Calculated properties

According to r2SCAN+rVV10 on rev-vdW-DF2 geometries, an ordered monolayer of C6H6O (R-OH → RO* + H*, R = phenyl, H* on a surface anion) on pristine (1-102) face of the α polymorph of Al2O3 (molecular coverage 2.74 nm⁻², 2 per periodic cell) (remark: not checked against measurements) has a per-molecule reaction energy ΔEr (from the uncoated surface and gaseous reactant, ΔEr < 0 favorable) of -2.33 eV.